PuNiC2 in Amm2, (010) surface, 4.5 Å film
functional: PET-OMat-S (machine-learned potential)
specific surface energy: 1.84 J m-2

Ca4BiTe2Br in I4/mmm, (100) surface, 15.7 Å film
functional: PET-OMAD-S (machine-learned potential)
specific surface energy: 0.32 J m-2

Pd7AlGe2 in I4/mmm, #139, (1 0 0) slab, 4.0 Å thick
functional: r2SCAN+D3(BJ)-ATM
specific surface energy: 1.61 J m-2

MgCu2GeSe4 in I-42m, (100) surface, 11.4 Å film
functional: PBEsol+D3
remark: doubtful: it includes the strain energy of another functional's geometry
specific surface energy: 1.09 J m-2

TaPt in Pmma, (001) surface, 9.9 Å film
functional: PET-OMAD-S (machine-learned potential)
specific surface energy: 2.45 J m-2

HfTiTaPd in P4mm, #99, (1 1 0) slab, 4.6 Å thick
functional: MACE-MPA-0 (machine-learned potential)
specific surface energy: 1.73 J m-2

K2MgSnTe4 in I-42m, #121, (1 0 0) slab, 17.1 Å thick
functional: revTPSS
remark: doubtful: it includes the strain energy of another functional's geometry
specific surface energy: 0.17 J m-2

Pd4Cu3Ga2 in P-3m1, #164, (10-10) slab, 14.5 Å thick
functional: HISS
remark: doubtful: it includes the strain energy of another functional's geometry
specific surface energy: 1.60 J m-2

YZnAsO in R-3m, #166, (11-20) slab, 7.8 Å thick
functional: r²SCAN
specific surface energy: 0.88 J m-2

Ti4MnRh3 in P4/mmm, #123, (1 1 0) slab, 8.4 Å thick
functional: HSE06
remark: doubtful: it includes the strain energy of another functional's geometry
specific surface energy: 2.24 J m-2

LaPt2PdSi2 in P-3m1, #164, (11-20) slab, 10.5 Å thick
functional: PET-OMAD-S (machine-learned potential)
specific surface energy: 1.48 J m-2

δ′-Ti2N in I41/amd, (101) surface, 3.7 Å film
functional: PET-MAD-S 1.6 (machine-learned potential)
specific surface energy: 2.55 J m-2